First-principles data

Formula; Symmetry; System; Functional; Density of states within about 0.4 eV of the Fermi level [states/eV per atom]
BaCaGa2Si2; P63/mmc; neutral Si-on-Ga antisite, 36-atom cell; GGA-PBEsol; 0.350